Simulation summary

Crystal  Case  Theory  Remark  Result
CF3COOH on O-capped TiN(111), one full O layer on the next layer's N sites  associative (non-dissociative) adsorption at 1.08 nm⁻²  r²SCAN+rVV10  an idealized termination; at best metastable, as a reacted form is lower in r2SCAN+rVV10  minimum non-bonding separation of adsorbate O from surface Ti 3.52 Å; largest change in C–F bond distance upon adsorption 0.006 Å; largest change in C–O bond distance upon adsorption -0.004 Å; largest change in O–H bond distance upon adsorption 0.003 Å
O2 on hydroxylated anatase TiO2(001) with 4.7 terminal OH per nm²  associative (non-dissociative) adsorption at 0.78 nm⁻²  r²SCAN+rVV10  the real surface's reconstruction is left out  minimum non-bonding separation of adsorbate O from surface Ti 3.39 Å; largest-magnitude change in O-O bond length on adsorption (signed) 0.000 Å